[r2SCAN meta-GGA] trigonal Cr2O [P-3m1], same cell size and shape as V2O (remark: without LO-TO splitting): highest-frequency Γ mode without LO–TO splitting = 332 cm⁻¹
[rev-vdW-DF2] NbRuSi [P-6m2], on the lattice of NbRuGe (remark: without LO-TO splitting): highest-frequency Γ mode without LO–TO splitting = 316 cm⁻¹
[DFT (PBEsol)] orthorhombic ordered In0.25Ga0.5Al0.25As [Pmm2], -1.6% (001) biaxial strain (remark: without LO-TO splitting): highest-frequency Γ mode without LO–TO splitting = 375 cm⁻¹
[SevenNet-0 (machine-learned potential)] trigonal RbPtO6Br [P312] (remark: without LO-TO splitting): highest-frequency Γ mode without LO–TO splitting = 633 cm⁻¹
[DFT (PBEsol)] trigonal Pb2SnSTe2 [P3m1], -1.6% (0001) biaxial strain (remark: without LO-TO splitting): highest-frequency Γ mode without LO–TO splitting = 180 cm⁻¹
[PET-OMAD-S (machine-learned potential)] orthorhombic CSi11 [Pmm2] (remark: without LO-TO splitting): highest-frequency Γ mode without LO–TO splitting = 707 cm⁻¹
[PET-OMat-S (machine-learned potential)] orthorhombic MnPt5 [Cmmm], +2% (010) biaxial strain (remark: without LO-TO splitting): highest-frequency Γ mode without LO–TO splitting = 198 cm⁻¹
[DFT (PBEsol)] tetragonal ZrNbN2 [P4/mmm], sheared by +1.12% between the [110] and [001] axes (remark: without LO-TO splitting): highest-frequency Γ mode without LO–TO splitting = 532 cm⁻¹
[PET-OMat-S (machine-learned potential)] tetragonal Sc2Co [I4/mcm], same cell size and shape as Nb2Co (remark: without LO-TO splitting): highest-frequency Γ mode without LO–TO splitting = 277 cm⁻¹
[r²SCAN+D3(BJ)-ATM] monoclinic Ta2S5 [C2/c] (remark: without LO-TO splitting): highest-frequency Γ mode without LO–TO splitting = 464 cm⁻¹
[HSE06 hybrid DFT] tetragonal NiCu4 [I4/m], -2.4% (001) biaxial strain (remark: without LO-TO splitting): highest-frequency Γ mode without LO–TO splitting = 244 cm⁻¹
[PET-MAD-S 1.6 (machine-learned potential)] trigonal BaMgHg2Al2 [P-3m1], same cell size and shape as BaMgAu2Al2 (remark: without LO-TO splitting): highest-frequency Γ mode without LO–TO splitting = 296 cm⁻¹
[r2SCAN meta-GGA] orthorhombic TiNbRu3Ga [Amm2], uniaxial strain ∥ [001]: +3%, transverse dimensions constant (remark: without LO-TO splitting): highest-frequency Γ mode without LO–TO splitting = 267 cm⁻¹
[SevenNet-0 (machine-learned potential)] rhombohedral Sr2LaTaO6 [R-3], same cell size and shape as Ca2LaTaO6 (remark: without LO-TO splitting): highest-frequency Γ mode without LO–TO splitting = 795 cm⁻¹
[r2SCAN meta-GGA] ScAsS2 [P1] (remark: without LO-TO splitting): highest-frequency Γ mode without LO–TO splitting = 375 cm⁻¹
[HSE06 hybrid DFT] tetragonal La2CdCu [P4/mmm], same cell size and shape as La2AgCu (remark: without LO-TO splitting): highest-frequency Γ mode without LO–TO splitting = 117 cm⁻¹